Simulation summary

## gaseous MnH(CO)4⁺, quartet, cation of: tetracarbonylhydridomanganese
ωB97X-D3(BJ) results
remark: a ground state's spin is unsure
Hirshfeld charge on the Mn atom: 0.22 e
Hirshfeld charge on the H atom: -0.04 e
least positive Hirshfeld charge on one carbonyl ligand: 0.19 e
most positive Hirshfeld charge on one carbonyl ligand: 0.24 e
Hirshfeld spin population on the Mn atom: 2.89
Hirshfeld spin population on the H atom: -0.06

## Σ13 (320)[001] symmetric tilt grain boundary in rock-salt HfN
LAK + Landauer transport results
remark: the same calculation in r2SCAN missed its lab check on pure metals' clean boundaries
specific resistance: 1.02 fΩ m²
mean electron reflection probability: 53.7 %
Landauer conductance per area: 0.5262 ×10¹⁵ S/m²

## Σ33 [1-10](554) symmetrical tilt grain boundary in body-centered cubic tantalum
GGA-PBEsol results
remark: the same calculation in r2SCAN missed its lab check
grain boundary energy: 1.530 J/m²

## Sn ad-cluster of 2 atoms on W(110), lowest flat-lying form
r²SCAN+rVV10 results
shortest Sn-Sn distance within the cluster: 2.97 Å
shortest distance to a surface W atom: 2.75 Å
net Bader charge on the cluster: -0.08 e
net Hirshfeld spin moment on the cluster: 0.0 μB
adhesion energy against the free cluster frozen in this shape (positive if bound): 7.21 eV

## SiH4 adsorbed on Ge(111), with one Cl on each top Ge atom, coverage 0.80 per nm², intact
r²SCAN+rVV10 results
remark: not checked against measurements
adsorption energy (negative if bound): -0.14 eV

## polar o-phase (Pca21) HfO2 (010) film with 6 layers of metal ions and vacuum on both sides, polar axis c, at +1.5% biaxial strain, bare
r²SCAN+rVV10 results
remark: not checked against measurements; it may have no barrier to the lower form; only metastable
mean bond length of O bound to 2 cations (at the surface): 1.97 Å
mean Bader charge of O bound to 2 cations (at the surface): -1.22 e
mean bond length of O bound to 4 cations (at the surface): 2.23 Å
mean Bader charge of O bound to 4 cations (at the surface): -1.37 e

## neutral H atom interacting with a neutral Fe atom in vacuum, lowest electronic state found
scalar-relativistic r²SCAN results
highest occupied orbital energy (0.05 Å apart): -3.56 eV
highest occupied orbital energy (0.07 Å apart): -3.42 eV
highest occupied orbital energy (0.1 Å apart): -3.15 eV
highest occupied orbital energy (0.125 Å apart): -3.31 eV
highest occupied orbital energy (0.15 Å apart): -3.34 eV
highest occupied orbital energy (0.2 Å apart): -3.45 eV

## a-InGaZnO4 model prepared by cooling at 270 K/ps, O atom (neighbours In at 2.09 Å (which has 3 O), In at 2.09 Å (6 O), In at 2.12 Å (6 O); 2.88 Å from the defect) at an O vacancy holding one H (charge 0; as H on metal; the missing O was bonded to 1 In, 1 Ga and 2 Zn; nearest metals Ga at 1.9 Å, Zn at 2.4 Å, Zn at 2.5 Å, In at 2.9 Å and Ga at 3.4 Å)
r²SCAN results
remark: a learned potential made the glass; this form is never the stable one in HSE06
net s spin on the atom (in its PAW sphere): 0.006 electrons
net p spin on the atom (in its PAW sphere): 0.053 electrons

## the gas-phase dissociative ionization e⁻ + InF3(thf) → InF2(thf) + F⁺ + 2 e⁻, thf: tetrahydrofuran
ωB97M-V//ωB97X-D3(BJ) results
remark: not checked against measurements
thermochemical threshold energy at 0 K: 22.17 eV

## CH3C(C)O on Mo(110)
rev-vdW-DF2 results
remark: this method missed its lab check
formation energy (against CH4(g), H2O(g) and H2(g)): 1.64 eV

## HF adsorbed on dehydrated a-SiO2 with strained, exposed Si sites and a free OH density of 1.4 nm⁻², coverage 0.69 per nm², intact
r²SCAN+rVV10 results
remark: one small patch, and a learned potential made the glass; the surface is metastable, as it has a lower form
net Bader charge on the adsorbate: -0.04 e
vacuum level shift on adsorption: 0.34 eV

## fluorinated wurtzite ZnO(0001), with 5.6 bridging F per nm², after replacing 2.8 O per nm² by 2 F each, removal of one surface atom as ZnF2(g), 1.08 nm² cell
r²SCAN+rVV10 results
remark: not checked against measurements; a rebuilt layer, which a real surface needn't reach; an upper bound; the polar slab has an unscreened field
removal energy (at the easiest site found, with any ligands taken from the surface): 4.16 eV

## ligand-exchange pathway from AlH(CH3)2 + AlCl3 to AlH(CH3)Cl + Al(CH3)Cl2 in the gas phase
collision theory for hard spheres 5 Å across results
remark: not checked against measurements; no saddle was found, and the real rate may be far lower
log10 of an upper bound on the rate constant in cm³ molecule⁻¹ s⁻¹ (100 °C, high-pressure limit): -9.5
log10 of an upper bound on the rate constant in cm³ molecule⁻¹ s⁻¹ (200 °C, high-pressure limit): -9.4
log10 of an upper bound on the rate constant in cm³ molecule⁻¹ s⁻¹ (300 °C, high-pressure limit): -9.4
log10 of an upper bound on the rate constant in cm³ molecule⁻¹ s⁻¹ (400 °C, high-pressure limit): -9.3

## monoclinic ZrO2, point defect Hg_Zr, net spin 0 μB at charge +2 and 1 μB at charge +1
HSE results
remark: the host itself traps this carrier about as well
transition level above valence band (+2/+1): 0.63 eV
transition level below conduction band (+2/+1): 4.66 eV

## bare AlN(10-10), surface Al atom (bonded to 3 N, and to N of the adsorbate; level with the adsorbate-free surface's top heavy atom; one of 2 alike) beside reacted SiH(NMe2)3 (split into C4H13N2Si (on Al and N) and C2H6N (on Al)), coverage 1.08 per nm²
r²SCAN+rVV10 results
remark: other products may be lower
shortest bond length Al-N: 1.79 Å
longest bond length Al-N: 1.89 Å
bond length Al-N (to the adsorbate): 1.99 Å

## abstraction reaction MoO2F2 + CH3 → MoO2F + CH3F in the gas phase
PBE0-D3(BJ)//ωB97X-D3(BJ) results
remark: the same calculation in ωB97M-V missed its lab check on activation energies
activation enthalpy at 298 K (from separated reactants, doublet path): 91.2 kJ/mol

## TaCl3 adsorbed on the N-terminated (10-11) surface of ε-TaN
detailed balance with unit sticking on rev-vdW-DF2 results
remark: this method missed its lab check on binding energies
log10 of the desorption rate constant in s⁻¹ (200 °C): -42.2
log10 of the desorption rate constant in s⁻¹ (300 °C): -31.8
log10 of the desorption rate constant in s⁻¹ (400 °C): -24.6

## lone tin adatom on suspended monolayer 1H-WSe2 with one W and three of its coordinating Se atoms missing, cut from the upper surface
r²SCAN+rVV10 results
remark: this method missed its lab check
binding energy (at its deepest site, against the free atom, positive if bound): 3.13 eV
energy relative to the free atom (at the transition state for passing through): -2.54 eV
energy relative to bulk Sn (at its deepest site): 0.26 eV
energy relative to bulk Sn (at the transition state for passing through): 0.86 eV
energy relative to an adatom on the pristine sheet (at its deepest site): -2.15 eV
energy relative to an adatom on the pristine sheet (at the transition state for passing through): -1.55 eV

## dissociation of an isolated RuO3F molecule into RuO2F and O⁻ upon capture of a free electron
r²SCAN-D4//ωB97X-D3(BJ) results
remark: not checked against measurements
thermochemical threshold energy at 0 K: 2.37 eV

## gaseous SnF4(NMe3), name: tetrafluoro(trimethylamine)tin
binary-encounter-Bethe (BEB) theory on Hartree-Fock orbitals with an ωB97M-V threshold results
remark: not checked against measurements
total electron-impact ionization cross section at 12 eV: 0.0421 Å²
total electron-impact ionization cross section at 15 eV: 0.277 Å²
total electron-impact ionization cross section at 20 eV: 2.36 Å²
total electron-impact ionization cross section at 30 eV: 7.47 Å²
total electron-impact ionization cross section at 50 eV: 12.8 Å²
total electron-impact ionization cross section at 70 eV: 14.8 Å²

## zinc blende GaAs [F-43m, No. 216], point defect H_i, charge +1, C3v symmetry, atom: the defect's H, with 1 As and 1 Ga as neighbours
r²SCAN results
bond angle As-H-Ga: 179 degrees

## β-Si3N4(0001) slab capped with 6.0 NH2/nm² and 6.0 NH/nm², etch step (*N)2(*NH)SiF + HCl(g) + NH3(g) → (*N)2SiClF···*NH2 + NH3(g) (HCl adding across the Si-N back bond (to *NH), with NH3 as the proton's relay), 1.50 nm² cell
HSE06-D3(BJ)//r²SCAN+rVV10 with a CCSD(T) cluster correction results
remark: r2SCAN+rVV10 missed its lab check on barriers; a higher saddle may lie on the way; the saddle covers only a later part of the step; the saddle covers only part of the step
reverse barrier (from an intermediate): 1.97 eV

## amorphous Al2O3 surface with an OH density of 7.2 nm⁻², reaction O-H* + SiMe2(nOct)(NMe2) → O-SiMe2(nOct)* + HNMe2 (SiMe2(nOct)(NMe2) = (dimethylamino)dimethyl(octyl)silane), 2.22 nm² cell
r²SCAN+rVV10 results
remark: one patch of a glass that a learned potential made; the slab has a lower form
H-N distance at the transition state (a bond that the reaction forms): 1.03 Å
Si-O distance at the transition state (a bond that the reaction forms): 1.84 Å
O-H distance at the transition state (a bond that the reaction breaks): 2.34 Å
Si-N distance at the transition state (a bond that the reaction breaks): 2.13 Å
lower bound on the transition state's imaginary frequency: 47 cm-1
zero-point correction to the transition-state energy (relative to the separated reactants): 0.16 eV

## regular Ge–Ge bond near the Ge(001)/GeO2 interface, 1.1 Å into the Ge from interface 1, total charge 0, reaction: Ge-Ge + H2O → Ge-OH + H-Ge
HISS results
remark: one path at one site in one model; not checked against measurements
forward barrier: 3.00 eV
reverse barrier: 1.38 eV
reaction energy (final less initial state): 1.62 eV

## bare Ru(0001), intact adsorbed HfI4, coverage 0.99 per nm²
r²SCAN on r²SCAN+rVV10 geometries results
remark: partly dissociated, with a bond stretched by over 18%
work function with the adsorbate: 3.81 eV

## gas-phase abstraction pathway from ReCl5 + H to ReCl4 + HCl
CCSD(T)//ωB97X-D3(BJ) results
remark: the same calculation in ωB97M-V missed its lab check on transition metals' reaction enthalpies; strong spin-orbit coupling is left out
reaction enthalpy at 298 K: -169.7 kJ/mol

## gas-phase dissociative ionization e⁻ + NEtMe → CH3CH2NCH2⁺ + H + 2 e⁻, parent molecule: ethylmethylaminyl radical
PBE0-D3(BJ)//ωB97X-D3(BJ) results
remark: not checked against measurements
thermochemical threshold energy at 0 K: 10.24 eV

## Si(CH3)(CHCH2) adspecies on the Al termination of CuAl2(001) (theta phase)
rev-vdW-DF2 results
net Bader charge on the adsorbate: -2.18 e
work function change on adsorption (one adsorbate per 1.46 nm²): 0.02 eV
highest harmonic wavenumber of the adsorbate: 3017 cm-1

## amorphous In-Ga-Zn oxide (In:Ga:Zn = 5:1:6), O atom (neighbours Zn at 1.91 Å (which has 4 O), Zn at 1.95 Å (4 O), Zn at 1.96 Å (5 O), Zn at 2.34 Å (5 O)), defect-free, quenched sample 1, 1 eV broadening, energy scale calibrated to ZnO's measured peak
r²SCAN with a full core hole results
remark: such values missed their lab check; a learned potential made the glass
onset of the O K-edge absorption (where the cross-section reaches 0.25 Mb): 531.69 eV
centroid of the O K-edge absorption (over 528 to 548 eV): 538.59 eV
peak energy of the O K-edge absorption (1st of 2 peaks): 534.4 eV
peak energy of the O K-edge absorption (2nd of 2 peaks): 544.0 eV

## a 2-atom Fe cluster on bare TiN(111), ending in Ti, lowest flat-lying form
GGA-PBEsol results
remark: the slab's magnetism may be an artefact
shortest Fe-Fe distance within the cluster: 2.22 Å
shortest distance to a surface Ti atom: 2.34 Å
net Bader charge on the cluster: -1.22 e
net Hirshfeld spin moment on the cluster: 4.3 μB
adhesion energy against the free cluster frozen in this shape (positive if bound): 7.17 eV

## inward diffusion of O at the Al-terminated Al3Ta(110) surface, 1.4 O atoms/nm², from its most stable site on the surface to that up to 2.15 Å deep
RPBE on rescaled rev-vdW-DF2 geometries results
remark: not checked against measurements
overall barrier (without zero-point energy): 2.75 eV

## reaction intermediate of TaCl5 + Al(C2H5)3 → Ta(C2H5)Cl4 + Al(C2H5)2Cl (ligand exchange, gas phase), singlet, with both the old and the new bonds
PW6B95-D3(BJ)//ωB97X-D3(BJ) results
remark: not checked against measurements
enthalpy at 298 K relative to the separated reactants: -95.0 kJ/mol